{"formula": "Mo adatoms on Mo(111)", "case": "1.2 nm² cell", "xc": "rev-vdW-DF2", "work function (0.8 per nm²) [eV]": 4.26, "mean Bader charge per adsorbate (0.8 per nm²) [e]": -0.17, "work function (5.8 per nm²) [eV]": 4.20, "mean Bader charge per adsorbate (5.8 per nm²) [e]": -0.10, "work function (17.5 per nm²) [eV]": 4.21, "mean Bader charge per adsorbate (17.5 per nm²) [e]": -0.03}
{"formula": "one Li atom on freestanding single-layer graphene hosting a DV(555-777) defect", "case": "where it lands, in a periodic sheet of 70 atoms", "xc": "r2SCAN+rVV10", "work function (on the atom's side) [eV]": 4.12}
{"formula": "cobalt disilicide (CoSi2)", "sg": "#225", "case": "unsupported (111) film with a thickness of 1.23 nm, made, 12 atomic layers, both faces Si-terminated and cut 0.77 Å above the next Co layer, with 8.2 N atoms/nm² adsorbed in an ordered layer on the top face", "xc": "RPBE on rescaled r2SCAN geometries", "remark": "this method missed its lab check on elements' work functions", "work function (mean of the top and bottom faces) [eV]": 5.21}
{"formula": "Me-amd/CoAl(110) (Al/Co-terminated)", "case": "1.6 nm² cell, Me-amd: N,N'-dimethylacetamidinate", "xc": "rev-vdW-DF2", "work function (3.1 per nm²) [eV]": 2.74, "mean Bader charge per adsorbate (3.1 per nm²) [e]": -0.73, "work function (3.8 per nm²) [eV]": 2.27, "mean Bader charge per adsorbate (3.8 per nm²) [e]": -0.82}
{"formula": "adlayer of acac on Ni/Si-terminated NiSi(010) (axes b < a < c)", "case": "1.16 nm² cell, acac: acetylacetonate", "xc": "rev-vdW-DF2", "work function (3.5 per nm²) [eV]": 3.21, "mean Bader charge per adsorbate (3.5 per nm²) [e]": -1.36, "work function (4.3 per nm²) [eV]": 4.23, "mean Bader charge per adsorbate (4.3 per nm²) [e]": -1.22}
{"formula": "O-adsorbed Cu(100) (θ = 11.8 O/nm², initially adsorbate-free surface)", "case": "1.01 nm² cell", "xc": "rev-vdW-DF2//r2SCAN+rVV10", "remark": "a rebuilt layer, which a real surface needn't reach; r2SCAN+rVV10 missed its lab check on level shifts", "work function [eV]": 5.24, "change in work function from the unmodified surface [eV]": 0.48}
{"formula": "pseudomorphic Mo overlayer on Au(110)", "case": "2 monolayers", "xc": "r2SCAN+rVV10", "work function [eV]": 3.80, "shortest distance from the first layer to substrate Au [Å]": 2.88, "Bader charge per atom of the first layer [e]": 0.41, "magnitude of the top layer's Hirshfeld spin moment per atom [μB]": 0.00, "top layer's d-band centre relative to the Fermi level [eV]": 0.05}
{"formula": "pseudomorphic Re overlayer on Mo(110)", "case": "2 monolayers", "xc": "r2SCAN+rVV10", "work function [eV]": 4.93, "shortest distance from the first layer to substrate Mo [Å]": 2.70, "Bader charge per atom of the first layer [e]": -0.11, "magnitude of the top layer's Hirshfeld spin moment per atom [μB]": 0.00, "top layer's d-band centre relative to the Fermi level [eV]": -0.69}
{"formula": "adlayer of atomic I on Ru/Si-terminated CsCl-type RuSi(110)", "case": "0.97 nm² cell", "xc": "rev-vdW-DF2", "work function (4.1 per nm²) [eV]": 4.88, "mean Bader charge per adsorbate (4.1 per nm²) [e]": -0.23, "work function (5.1 per nm²) [eV]": 5.14, "mean Bader charge per adsorbate (5.1 per nm²) [e]": -0.23, "work function (6.2 per nm²) [eV]": 5.26, "mean Bader charge per adsorbate (6.2 per nm²) [e]": -0.22}
{"formula": "CoSi", "sg": "P213", "case": "free-standing 0.43 nm diameter [100] nanowire, 6 atoms per repeat, as Co3Si3", "xc": "PBEsol on rescaled r2SCAN geometries", "remark": "this method missed its lab check on elements' work functions; partly reconstructed from the ideal cut", "work function [eV]": 4.69}
{"formula": "bare TiN(100) surface", "case": "inhibitor layer of isopropanol (bound by iPrOH → C3H7O* + ½ H2), 1.78 nm² cell, 0.6 molecules per nm²", "xc": "r2SCAN+rVV10", "remark": "its electronic state is in doubt", "work function [eV]": 2.78}
{"formula": "tungsten disilicide (WSi2)", "sg": "#139", "case": "unsupported (110) film with a thickness of 0.23 nm, made, 1 atomic layer", "xc": "PBEsol on rescaled r2SCAN geometries", "remark": "this method missed its lab check on elements' work functions", "work function [eV]": 4.84}